crystal & system & theory & remark & electron affinity (EA) [eV] \\
\hline
LaYGeI2 & ultrathin sheet, biaxial strain ε_∥ = +0.75% & DFT (PBE) & doubtful & 4.48 \\
CrCl3 & ultrathin sheet, lattice fixed to that of CrBr3 & DFT (PBEsol) & - & 5.24 \\
ZrS2 & ultrathin sheet & rSCAN & - & 5.29 \\
Zr2SnPtS8 & sheet, on the lattice of Zr2SnPtSe8 & DFT-LDA & - & 5.77 \\
In3TeSeS & ultrathin sheet & revPBE & - & 4.15 \\
BiSbTe3 & ultrathin sheet & DFT (PBE) & - & 4.46 \\
Sb2Te3 & ultrathin sheet & DFT-LDA & - & 4.28 \\
W2S3Se & sheet, -2% biaxial strain in its plane & DFT (PBE) & doubtful & 3.90 \\
In5GaSe6 & ultrathin sheet & BLYP & doubtful & 3.92 \\
ZrSn3S8 & ultrathin sheet, biaxial strain ε_∥ = -2.4% & r2SCAN meta-GGA & - & 5.71 \\
Si3C5 & ultrathin sheet, biaxial strain ε_∥ = -1.6% & DFT (PBEsol) & doubtful & 4.42 \\
In6Te3SeS2 & ultrathin sheet & DFT (PBE) & doubtful & 4.31 \\